DFT results

crystal  case  functional  remark  result
(2×1)-reconstructed silicon (100) surface with one chlorine atom bonded to each dimer atom  one impact of a neutral 50 eV Ar atom, incident at 75° from the normal, on a line that passes 0.97 Å from Cl 1.9 Å above the top and 0.70 Å from Cl 1.9 Å above the top, slab at 0 K, depths below the host's highest atom, negative above it  r²SCAN molecular dynamics  one trajectory, not a mean  instantaneous separation r between the projectile and its nearest neighbour at 25.9 fs 2.70 angstrom; instantaneous separation r between the projectile and its nearest neighbour at 30.1 fs 2.34 angstrom; instantaneous separation r between the projectile and its nearest neighbour at 51.5 fs 2.11 angstrom; instantaneous separation r between the projectile and its nearest neighbour at 56.9 fs 1.86 angstrom; instantaneous separation r between the projectile and its nearest neighbour at 69.5 fs 2.83 angstrom; instantaneous separation r between the projectile and its nearest neighbour at 96.2 fs 3.40 angstrom
clean (0001) surface of ruthenium  one impact of a neutral 15 eV Ar atom, normally incident on a substrate at 0 K, aimed 0.1 Å off the outermost ruthenium atom, along a line 0.10 Å from top-layer ruthenium and 1.48 Å from ruthenium 2.0 Å beneath the top, depths from the outermost substrate atom, negative on the vacuum side  r²SCAN molecular dynamics  one trajectory, not a mean  instantaneous separation r between the projectile and its nearest neighbour at 68.9 fs 3.71 angstrom; instantaneous separation r between the projectile and its nearest neighbour at 82.5 fs 4.19 angstrom
graphite(0001) slab  one impact of a neutral 66 eV Ar atom, normally incident, aimed 0.70 Å from one top-layer C atom and 0.72 Å from another, substrate temperature 0 K, depths relative to the highest substrate atom, negative above it  r²SCAN molecular dynamics  one trajectory, not a mean  instantaneous separation r between the projectile and its nearest neighbour at 23.8 fs 1.76 angstrom; instantaneous separation r between the projectile and its nearest neighbour at 31.4 fs 2.19 angstrom; instantaneous separation r between the projectile and its nearest neighbour at 135.1 fs 2.69 angstrom; instantaneous separation r between the projectile and its nearest neighbour at 305.7 fs 2.19 angstrom; instantaneous separation r between the projectile and its nearest neighbour at 476.9 fs 2.78 angstrom; instantaneous separation r between the projectile and its nearest neighbour at 681.1 fs 4.28 angstrom
clean (110) surface of molybdenum  one impact of a neutral 15 eV Ar atom, impact along the surface normal, target point offset 0.1 Å from the center of the largest top-layer opening, initial lateral distances 1.56 and 1.72 Å to top Mo atoms, substrate temperature 0 K, depths referenced to the highest host atom, positive inward  r²SCAN molecular dynamics  one trajectory, not a mean  instantaneous separation r between the projectile and its nearest neighbour at 1.3 fs 4.24 angstrom; instantaneous separation r between the projectile and its nearest neighbour at 8.9 fs 3.64 angstrom; instantaneous separation r between the projectile and its nearest neighbour at 16.6 fs 3.07 angstrom; instantaneous separation r between the projectile and its nearest neighbour at 24.4 fs 2.53 angstrom; instantaneous separation r between the projectile and its nearest neighbour at 32.9 fs 2.08 angstrom; instantaneous separation r between the projectile and its nearest neighbour at 41.6 fs 1.90 angstrom
clean (100) surface of tungsten  one impact of a neutral 15 eV He atom, incident along the normal, on a line that passes 0.19 Å from W 1.5 Å below the top and 0.21 Å from W 4.7 Å below the top, slab at 0 K, depths below the host's highest atom, negative above it  r²SCAN molecular dynamics  one trajectory, not a mean  instantaneous separation r between the projectile and its nearest neighbour at 0.5 fs 3.52 angstrom; instantaneous separation r between the projectile and its nearest neighbour at 2.9 fs 3.02 angstrom; instantaneous separation r between the projectile and its nearest neighbour at 5.4 fs 2.60 angstrom; instantaneous separation r between the projectile and its nearest neighbour at 7.9 fs 2.28 angstrom; instantaneous separation r between the projectile and its nearest neighbour at 10.6 fs 1.74 angstrom; instantaneous separation r between the projectile and its nearest neighbour at 14.2 fs 1.14 angstrom
clean (111) surface of platinum  one impact of a neutral 4 eV Xe atom, 45° off-normal incidence, aimed along a line 1.37 Å from one top-layer Pt atom and 0.74 Å from another, substrate temperature 0 K, depths relative to the highest substrate atom, negative above it  r²SCAN molecular dynamics  one trajectory, not a mean  instantaneous separation r between the projectile and its nearest neighbour at 1.3 fs 4.46 angstrom; instantaneous separation r between the projectile and its nearest neighbour at 27.2 fs 4.05 angstrom; instantaneous separation r between the projectile and its nearest neighbour at 53.7 fs 3.71 angstrom; instantaneous separation r between the projectile and its nearest neighbour at 80.2 fs 3.30 angstrom; instantaneous separation r between the projectile and its nearest neighbour at 107.3 fs 2.73 angstrom; instantaneous separation r between the projectile and its nearest neighbour at 136.3 fs 2.29 angstrom
bare monoclinic HfO2(-111)  one impact of a neutral 5 eV F atom, incident along the normal, aimed at a point 0.1 Å from the highest Hf atom, on a line that passes 1.69 Å from O at the top and 0.10 Å from Hf 0.9 Å below the top, slab at 0 K, depths below the host's highest atom, negative above it  r²SCAN molecular dynamics  one trajectory, not a mean  instantaneous separation r between the projectile and its nearest neighbour at 49.2 fs 2.35 angstrom; instantaneous separation r between the projectile and its nearest neighbour at 60.7 fs 2.73 angstrom; instantaneous separation r between the projectile and its nearest neighbour at 74.4 fs 3.22 angstrom
initially bare Cu(111), after adding 9.1 Cl per nm²  one impact of a neutral 25 eV Ar atom, incident along the normal, aimed at a point 0.1 Å from the middle of the widest gap between the top atoms, on a line that passes 0.09 Å from Cu 0.5 Å below the top and 1.39 Å from Cu 2.5 Å below the top, slab at 0 K, depths below the host's highest atom, negative above it  r²SCAN molecular dynamics  one trajectory, not a mean  instantaneous separation r between the projectile and its nearest neighbour at 46.6 fs 2.83 angstrom; instantaneous separation r between the projectile and its nearest neighbour at 62.5 fs 3.08 angstrom; instantaneous separation r between the projectile and its nearest neighbour at 79.1 fs 3.20 angstrom; instantaneous separation r between the projectile and its nearest neighbour at 95.2 fs 3.47 angstrom; instantaneous separation r between the projectile and its nearest neighbour at 111.1 fs 3.82 angstrom